Computed values

Q: What does PBEsol+DMFT give for chromium-site tin in CrMn2Ni intermetallic [Fm-3m, cubic] (1 of 8 replaced)?
A: The long-time d-shell moment in the paramagnet (maximum over sites) is 2.164 μ_B and the maximum equal-time d-shell moment is 2.804 μ_B.

Q: What does PBEsol+DMFT give for Ge substituting for Sb (site 2 of 3) in La2MnPd3Sb4 [C222] (1 in 12) (remark: not the ground state)?
A: The long-time d-shell moment in the paramagnet (maximum over sites) is 3.510 μ_B and the maximum equal-time d-shell moment is 3.645 μ_B.

Q: What does PBEsol+DMFT give for Rb6Ag3Cr3Se2Cl16 [P1, triclinic] (dopants close together)?
A: The long-time d-shell moment in the paramagnet (maximum over sites) is 3.224 μ_B and the maximum equal-time d-shell moment is 3.402 μ_B.

Q: What does PBEsol+DMFT give for 1T-NbTe2 [P-3m1]?
A: The long-time d-shell moment in the paramagnet (maximum over sites) is 0.197 μ_B, the maximum equal-time d-shell moment is 1.773 μ_B and the quasiparticle mass enhancement 1/Z is 1.143.

Task: estimate the PBEsol+DMFT result for tungsten cobalt germanide (WCoGe) [P31m, trigonal].
Answer: long-time d-shell moment in the paramagnet (maximum over sites) 0.320 μ_B and maximum equal-time d-shell moment 1.434 μ_B

Task: estimate the PBEsol+DMFT result for substitutional tungsten in Ni (3.7% W doping).
Answer: long-time d-shell moment in the paramagnet (maximum over sites) 0.304 μ_B and maximum equal-time d-shell moment 1.039 μ_B

Q: What does PBEsol+DMFT give for iron tantalum sulfide (FeTa2S6) [C2/m, monoclinic]?
A: The long-time d-shell moment in the paramagnet (maximum over sites) is 2.106 μ_B and the maximum equal-time d-shell moment is 2.392 μ_B.

Task: estimate the PBEsol+DMFT result for Ru2CoAl2 [I4/mmm].
Answer: long-time d-shell moment in the paramagnet (maximum over sites) 1.475 μ_B, maximum equal-time d-shell moment 1.881 μ_B and quasiparticle mass enhancement 1/Z 3.022